AgZnF5 (space group P-1) / DFT-r2SCAN / vibrational free energy at 50 K: 47 meV atom⁻¹ / vibrational free energy at 100 K: 44 meV atom⁻¹ / vibrational free energy at 200 K: 28 meV atom⁻¹ / vibrational free energy at 298 K: 4 meV atom⁻¹ / vibrational free energy at 600 K: -110 meV atom⁻¹ / vibrational free energy at 1000 K: -320 meV atom⁻¹
RbLiHfS3 (space group Cmcm) / DFT-r2SCAN (remark: without LO-TO splitting) / highest optical phonon frequency at Γ: 518 cm^-1
La4Ni2Rh (space group Fdd2) / DFT-r2SCAN / resistivity temperature coefficient α at 300 K: 0.34 % per K / 77 K resistivity: 76 uOhm cm / resistivity of a 8 nm nanowire along the most favorable of the three axes at 300 K: 310 uOhm cm / current-weighted carrier mean free path ℓ (300 K): 1.1 nm / τ_Drude (300 K): 3.1 fs / electronic thermal conductivity from the Wiedemann–Franz law at 300 K: 2.2 W m⁻¹ K⁻¹
YF3 (yttrium fluoride) (space group #63), at T = 600 K / DFT-r2SCAN / lattice contribution to the thermal conductivity along a within one grain of size 100 nm: 3.0 W m⁻¹ K⁻¹ / κ_L along b in a single 100 nm grain: 2.4 W m⁻¹ K⁻¹ / intragranular κ_lat along the c axis (grain size 100 nm): 3.0 W m⁻¹ K⁻¹